Crystal  Space group  Case  Theory  Remark  Principal ⁶³Cu hyperfine value (smallest in size) [MHz]  Principal ⁶³Cu hyperfine value (middle in size) [MHz]  Principal ⁶³Cu hyperfine value (largest in size) [MHz]  Core-polarization part of the isotropic ⁶³Cu hyperfine coupling [MHz]
HfSiO₄  No. 141  Cu(Hf) defect, charge +1, spin 2, about C1 symmetry, nucleus: Cu with 5 O at 1.93 to 2.06 Å, part of the defect and with the most spin  HSE06  transition-metal guests' couplings missed their lab check; a lower, rearranged state exists; much of the isotropic part may be the PAW potential's error; the orbital term is left out, and may be large  -117  -141  -159  -81.9